When the B-N pair (B_Ga–N_i) in GaN (charge +3, Cs symmetry, local vibrational mode: the 12th highest of 13, in a phonon gap) is calculated with DFT-r2SCAN, the proportion of the vibrational mode's kinetic energy localised on the nitrogen of the defect is 0.14, the mode KE fraction on an N neighbour at 1.32 Å from the defect N (higher value of 2 such neighbours) is 0.13, the fraction of the mode's kinetic energy on an N atom 1.32 Å from the defect N (smaller fraction of 2 such atoms) is 0.12, the squared amplitude of the normalised mass-weighted eigenvector on one N atom at a distance of 1.45 Å from the defect B is 0.10, the squared amplitude of the normalised mass-weighted eigenvector on one N atom at a distance of 1.46 Å from the defect B is 0.09 and the proportion of the vibrational mode's kinetic energy localised on the boron of the defect is 0.07.
When a C vacancy near the interface of nitrided SiO2 on the polar faces of 4H-SiC (3.8 Å into the 4H-SiC from interface 1, the Si face, (0001), of 4H-SiC against nitrided SiO2, at a site bonded to 4 Si) is calculated with TASK (remark: one site in one model; shallow levels aren't counted), the equilibrium defect charge at EF − EV = 0, referenced to the 4H-SiC valence band is 2 e and the stable charge state for EF at the 4H-SiC conduction band minimum is -2 e.
We ran r²SCAN on HSE06 geometries on the S-H pair (S_N–H_i) in BN [F-43m, #216] (charge +1, spin 1/2, about Cs symmetry, nucleus: B with 1 H at 1.34 Å, 2 N at 1.46 Å and 1 S at 1.72 Å, with the most spin) (remark: this charge is never the stable one) and found that its e²qQ/h for ¹¹B is 1.15 MHz and its atomic spin population (Voronoi partitioning) is 0.392 electrons.
When Be+Ti co-substituted rocksalt AlN (cation-site fractions: 8.33% Be, 8.33% Ti) (stress-free, one quasi-random Al40Be4Ti4N48 cell) is calculated with r²SCAN+rVV10 (remark: not checked against measurements), the unit-cell dimension a is 4.047 Å.
We ran r²SCAN on HSE06 geometries on a Cd substitutional (Cd_Ge) in Ge (at the measured lattice, charge 0, spin 1, about C3v symmetry, nucleus: Ge with 4 Ge at 2.41 to 2.45 Å, 2.41 Å from the atom with the most spin, mean of 3 alike) (remark: probably depends on the cell's size; sensitive to the k-mesh) and found that its atomic spin population (Voronoi partitioning) is 0.009 electrons.
When an Ir atom inserted into amorphous Ga2O3 (mean over cells' lowest sites) is calculated with PBEsol on r²SCAN geometries (remark: not checked against measurements; a learned potential made the glass; charge or spin leaves the guest in some cells; this method may prefer other sites; inside a band), the ε(+/−) − Ev is 2.07 eV.
We ran DFT-HSE06 on Ru_W–H_ad complex in free-standing monolayer 2H-WSe2 (remark: the same atoms are lower as another defect; a hybrid suits the metal reservoir poorly; not checked against measurements) and found that its formation energy when neutral (from hcp Ru, H2 gas and bcc W) is 2.48 eV.
We ran PBEsol + defect scattering theory on the F-vacancy pair (F_i–Vac_Cu) in AlCu [C2/m, #12] (vacancy on the 2a Cu site, cell with β = 125°) (remark: not checked against measurements) and found that its Tr(Δρ0)/(3c) (c → 0) is 9.17 μΩ cm per at.%.